Computed values

Calculations on SrRu2Sb2 [I4/mmm] with DFT (r2SCAN) yield a cell volume per atom of 23 Å³/atom.

Calculations on cubic K2SiH6 [Fm-3m, No. 225] with DFT (r2SCAN) yield a ΔHf of -0.3 eV atom⁻¹.

With G0W0 with the Wannier-Mott model (from r²SCAN), we obtain for potassium niobium sulfide (KNbS2) [P63/mmc, No. 194] (remark: estimated for the indirect exciton, with the direct one at 1.70 eV, and with the binding by the Wannier-Mott model) a calculated optical band gap (G0W0-BSE) of 1.31 eV.

Calculations on Ca2MnOsO6 [P21/c] with r²SCAN+U yield a mass density of 6.15 g cm⁻³ and a formation energy with respect to competing phases of -16 meV atom⁻¹.

Calculations on Zr2BI [P63/mmc, No. 194] (NSP calculation) with DFT (r2SCAN) yield a ΔHf of -0.7 eV atom⁻¹.

Calculations on ScHfCoAs2 [R3m] with DFT (r2SCAN) yield a net magnetization of 0.0 Bohr magnetons per atom.

Calculations on LiMgBO3 [C2/c] with DFT (r2SCAN) yield a net magnetization of 0.0 Bohr magnetons per atom.

Calculations on LiIO4 [P2/c] with rev-vdW-DF2 yield a ΔHf of -0.8 eV atom⁻¹.

With DFT (r2SCAN), we obtain for BaTeF8 [I-4, No. 82] a ΔHf of -2.7 eV atom⁻¹.

Calculations on Lu2CoRhO6 [P21/c] with hybrid DFT (HSE06) yield a ΔHf of -2.4 eV atom⁻¹.

With DFT (PBE), we obtain for La2TeI2 [P-3m1, No. 164] a net magnetization of 0.0 Bohr magnetons per atom.

With rev-vdW-DF2, we obtain for ZrSiTe [P4/nmm, No. 129] a ΔHf of -0.8 eV atom⁻¹.

With hybrid DFT (HSE06), we obtain for Ba2SiO4 [I-42m, No. 121] a calculated E_gap of 4.8 eV.

Calculations on CsSiTe3 [Cc] with r²SCAN+rVV10 yield a net magnetization of 0.0 Bohr magnetons per atom.

Calculations on Tl3SeF [R-3, No. 148] with hybrid DFT (HSE06) yield a calculated E_gap of 0.8 eV.

With DFT (PBE), we obtain for thorium iridium silicide (Th2Ir3Si5) [Ibam, No. 72] a net magnetization of 0.0 Bohr magnetons per atom.